Computed values

Crystal  System  Theory  Remark  Result
magnesium incorporated at one Si lattice site 2.7 Å beneath the IrSi(011) surface (Si-terminated)  c > a > b cell setting  rev-vdW-DF2  this method missed its lab check on pure metals  substitutional formation energy E_form (Mg supplied by solid magnesium, Si removed to solid silicon) 1.19 eV
amorphous oxide with a metal composition of In:Ga:Zn = 1:1:2  O atom (neighbours Zn at 1.91 Å (which has 4 O), Zn at 1.98 Å (4 O), In at 2.04 Å (4 O), In at 2.32 Å (6 O)), defect-free, melt-quenched sample 4, broadened by 1 eV, energy scale aligned to the experimental peak of ZnO  r2SCAN with half a core hole  not checked against measurements; a learned potential made the glass  oxygen K-edge photoabsorption cross section at peak 1 of 2 1.09 Mb; O K-edge XANES peak height (absolute cross section, 2nd of 2 peaks) 0.69 Mb
2H-tungsten diselenide  Ti at an interstitial site  r2SCAN+rVV10  the spin is unsure; a lower state may be missing  number of unpaired electrons in the +2 charge state 2; number of unpaired electrons in the +1 charge state 3; on-site magnetic moment of Ti in the +2 charge state, integrated over the PAW sphere 1.54 Bohr magnetons; on-site magnetic moment of Ti in the +1 charge state, integrated over the PAW sphere 1.86 Bohr magnetons
the gas-phase dissociative ionization e⁻ + BiPh3 → BiPh2 + Ph⁺ + 2 e⁻  -  ωB97M-V//ωB97X-D3(BJ)  not checked against measurements  thermodynamic threshold energy at 0 K 10.77 eV